First-principles data

crystal; symmetry; system; theory; remark; result
a-InGaZnO (In:Ga:Zn = 10:1:1); -; "In atom (bonded to 5 O; 3.95 Å from the defect) at an O vacancy holding one H (charge +1; as H on metal; the missing O was bonded to 2 In, 1 Ga and 1 Zn; nearest metals In at 2.1 Å, Zn at 2.2 Å, In at 2.2 Å, Ga at 2.4 Å and In at 3.6 Å)"; r2SCAN; "such values missed their lab check, which had only other elements; a learned potential made the glass"; "¹¹⁵In NQCC (C_Q) 195 MHz; quadrupolar asymmetry parameter ηQ 0.41"
Si(001)-(2×1):H with a single Ge atom directly beneath the reaction site; -; "reaction PH3(g) + H* → PH2* + H2(g) (exchange with a surface group; the two bonds swap partners) at a surface Si atom, surface cell area 2.36 nm²"; HSE06-D3(BJ)//r2SCAN+rVV10; not checked against measurements; "ΔE‡ (from the adsorbed state) 2.14 eV; relative energy of the transition state (zero = separated reactants) 1.82 eV; reverse barrier from the adsorbed products 2.24 eV; overall activation energy, largest rise from any state to a later one, with desorption included 2.14 eV"
amorphous In-Ga-Zn oxide (In:Ga:Zn = 1:1:2); -; O atom (bonded to 1 In, 2 Ga and 1 Zn at 1.89 to 2.44 Å), defect-free, quenched sample 4; HSE06 on r2SCAN geometries; "such values missed their lab check; a learned potential made the glass"; electric quadrupole coupling constant C_Q of the O-17 nucleus 5.49 MHz
an isolated pair of neutral Co and Re atoms; -; lowest electronic state found, spin-unrestricted; scalar-relativistic MP2; "less sure, as one determinant describes the pair poorly; unlike r2SCAN's"; "net number of unpaired spins at a separation of 1.6 Å 2; net number of unpaired spins at a separation of 2 Å 8"
gas-phase reaction AuCl(PH3) → AuCl + PH3; -; -; ωB97M-V//PBE0-D3(BJ); this method missed its lab check; "BDE at 298 K 219.6 kJ/mol; ΔG (298 K, 1 bar) 176 kJ/mol; ΔG (500 K, 1 bar) 145 kJ/mol; ΔG (700 K, 1 bar) 115 kJ/mol"
electron attachment to an isolated Mg(OAc)2 molecule with dissociation into neutral Mg(OAc) and the OAc⁻ anion; -; -; ωB97M-V//ωB97X-D3(BJ); not checked against measurements; thermodynamic energy threshold E_thr at 0 K 2.45 eV
Pb at the Σ9 symmetric tilt grain boundary with [1-10] tilt axis and (221) habit plane in fcc Al; -; one solute per 0.96 nm² of boundary area; RPBE; the same calculation in r2SCAN missed its lab check; energy change on moving the solute from a substitutional site in bulk Al to the most stable segregation site -0.67 eV
Si–O cleavage reaction Si(CH3)3–OSiH3 + H2O in aqueous solution (ethylenediamine-assisted, cluster model of low-k OSG); -; 3 additional explicit water molecules, 1 M etchant, associative mechanism; ωB97M-V/C-PCM//B3LYP-D4; this method missed its lab check; "activation free energy at 25 °C (largest rise from the reactants or any earlier minimum) 91.8 kJ/mol; log10 of the pseudo-first-order Eyring rate constant per bond in s⁻¹ at 25 °C and 1 mol/L etchant -3.3"
reaction Ni(tmeda)Cl2* + Si* → Ni(tmeda)Cl* + SiCl* on Ni-terminated δ-Ni2Si(100) (axes b < a < c); -; tmeda: tetramethylethylenediamine; optB88-vdW//rev-vdW-DF2; "the same calculation in rev-vdW-DF2 missed its lab check; the surface itself rearranges"; barrier height from the separately adsorbed reactants 0.83 eV
hydroxylated wz-ZnO(0001) (5.6 μ-OH nm⁻²); -; "O atom (in CH4InO; bonded to H and In, and to Zn of the surface) of the adsorbed product of the step O-InMe2* + H2O → O-InMe(OH)* + CH4 (earlier: InMe3 binds at O-H and loses Me as CH4), 0.92 nm⁻² coverage"; HSE06 ΔSCF on r2SCAN+rVV10 geometries; "not checked against measurements; the slab has an unscreened polarization field; the product may have lower forms"; O 1s BE shift from O with 2 bonded H neighbors in H2O vapor -5.21 eV
SiO2 (amorphous, F coverage 4.1 nm⁻²); -; "etch step (*O)SiF3 + COF2(g) → *OCOF + SiF4(g) (COF2 breaking the last Si-O back bond; once the site has reacted with 1 HF), surface Si with pre-reaction bonds to F of 1.56, 1.57 and 1.57 Å and to O of 1.61 Å, of which the 1.61 Å one breaks, lateral cell area 1.45 nm²"; HSE06-D3(BJ)//r2SCAN+rVV10; "not checked against measurements; one patch of a glass that a learned potential made; one site of one small amorphous model; the surface is metastable, as it has a lower form"; "initial-state adsorption energy Ead (negative for binding) -0.19 eV; ΔE_rxn with reactants and products at infinite separation -0.26 eV; ΔEr for the most favorable site identified (isolated reactants → isolated products) -0.30 eV; ΔE_rxn from isolated reactants to adsorbed products (before desorption) -0.66 eV; E_des of the gaseous product 0.40 eV"
NO on Al-terminated θ-CuAl2(001); -; -; detailed balance with unit sticking on optB88-vdW//rev-vdW-DF2; "the same calculation in rev-vdW-DF2 missed its lab check on binding energies; some starts fell apart, so it may be short-lived"; "lg(k_des/s⁻¹) at T = 200 °C -19.6; lg(k_des/s⁻¹) at T = 300 °C -13.3; lg(k_des/s⁻¹) at T = 400 °C -8.8"
gas-phase reaction GaMe2Cl + NH3 → GaMeCl(NH2) + CH4; -; -; ωB97M-V//PBE0-D3(BJ); "not checked against measurements; the barrier from the reactants' complex may be much higher"; "one-step activation enthalpy at 298 K relative to the separated reactants 83.9 kJ/mol; one-step Gibbs free energy barrier at 298 K and 1 bar relative to the separated reactants 128 kJ/mol; one-step Gibbs free energy barrier at 500 K and 1 bar relative to the separated reactants 158 kJ/mol; one-step Gibbs free energy barrier at 700 K and 1 bar relative to the separated reactants 186 kJ/mol"
InGaZnO4 (amorphous, low density, 5.24 g/cm³); -; Ga atom (bonded to 5 O at 1.84 to 2.29 Å), defect-free, melt-quenched sample 3; r2SCAN with semicore states; "such values missed their lab check; a learned potential made the glass"; gallium-71 quadrupolar coupling C_Q -9.1 MHz
the aqueous cleavage of the Si-Si bond of Si(OH)2F-SiH3 (a cluster model of silicon) by OH⁻; -; 3 further explicit waters, etchant at 1 mol/L, associative path; r2SCAN-D4/SMD//B3LYP-D4; this method missed its lab check; "relative Gibbs energy of the pre-reactive complex (25 °C, separated reactants as zero) -29.7 kJ/mol; free energy of the Si–O bond-forming transition state TS1 relative to the isolated reactants at 25 °C 17.1 kJ/mol; G_rel of the 1st intermediate (adduct, T = 25 °C, referenced to separated reactants) -22.9 kJ/mol; G_rel of the second TS (Si–Si bond rupture, 25 °C, zero at the isolated reactants) 2.7 kJ/mol; G(INT2) − G(separated reactants) at 25 °C (bond broken, new group on the center) -29.4 kJ/mol; ΔG(TS3, H transfer) vs. separated reactants at 25 °C -34.8 kJ/mol"
gas-phase dissociative ionization e⁻ + PCl2(OEt) → PCl2 + OEt⁺ (rearranged) + 2 e⁻; -; -; CCSD(T)//ωB97X-D3(BJ); not checked against measurements; thermodynamic energy threshold E_thr at 0 K 10.12 eV
wurtzite GaN; P63mc; Mn on Ga's site, charge 0, spin 2, about C3v symmetry, nucleus: Ga with 4 N at 1.94 to 1.95 Å, 4.5 Å from the atom with the most spin, mean of 3 alike; HSE06; the isotropic part lacks core polarization; "isotropic hyperfine parameter a(⁶⁹Ga) 0.23 MHz; anisotropic part (A∥ − a_iso)/2 of the ⁶⁹Ga hyperfine interaction 0.21 MHz"
the gas-phase dissociation SbHBr2⁻ → SbHBr + Br⁻; -; -; ωB97M-V//ωB97X-D3(BJ); not checked against measurements; dissociation energy at 0 K 1.38 eV
gas-phase reaction Al(EtCp)(CH3)2 → Al(EtCp) + C2H6; -; -; ωB97M-V//PBE0-D3(BJ); not checked against measurements; enthalpy of reaction at 298 K 51.3 kJ/mol
dissociation of gaseous Ti(O)H⁺ into TiH and O⁺; -; -; ωB97M-V//ωB97X-D3(BJ); not checked against measurements; dissociation energy at 0 K 12.93 eV
gas-phase dissociative electron attachment e⁻ + SiF3(acac) → SiF3⁻ + acac; -; acac: acetylacetonato; ωB97M-V//ωB97X-D3(BJ); not checked against measurements; thermodynamic energy threshold E_thr at 0 K 2.29 eV
gas-phase electron-impact dissociative ionization e + CH2FCF2 → CF2⁺ + CH2F + 2e; -; parent molecule: 1,1,2-trifluoroethyl radical; B2GP-PLYP-D3(BJ)//ωB97X-D3(BJ); not checked against measurements; thermodynamic energy threshold E_thr at 0 K 13.68 eV
amorphous-phase Ga2O3; -; "Ga atom (bonded to 4 O; 3.40 Å from the defect) at interstitial H (charge +1; as a hydroxyl; nearest metals Ga at 2.5 Å, Ga at 2.6 Å, Ga at 2.9 Å, Ga at 3.0 Å and Ga at 3.3 Å)"; r2SCAN; "not checked against measurements; a learned potential made the glass; without the cell's charged background, about 0.2 eV higher per unit of positive charge; with the core hole its sign may differ"; "ΔEB(Ga 1s, initial state) with respect to the pristine-film Ga average 0.32 eV; initial-state chemical shift of the Ga 1s XPS binding energy from the same atom's defect-free value 0.05 eV"
Si(NH2)3-N(SiH3)2 + N(CH3)4⁺/OH⁻ reaction in water (Si–N cleavage, silicon nitride cluster model); -; 3 more waters included explicitly, 1 mol dm⁻³ etchant with its components already associated, proceeds associatively; ωB97M-V/SMD//B3LYP-D4; "this method missed its lab check; ωB97M-V's Si-N barriers are far below those from measured etch rates"; "activation free energy at 25 °C (largest rise from the reactants or any earlier minimum) 57.0 kJ/mol; log₁₀(k_TST/s⁻¹) per bond (25 °C, [preassociated etchant] = 1 M) 2.8"